HSE06 on r2SCAN+rVV10 geometries predicts that antipolar Pbca HfO₂ co-doped with 6.25% Al and 6.25% Y on the cation sublattice and charge-compensated by 3.12% vacancies on the O sublattice (fully relaxed Hf₂₈Al₂Y₂O₆₂ supercell, one special quasi-random structure) (remark: not checked against measurements) has a theoretical bandgap energy (counting any defect levels) of 5.69 eV.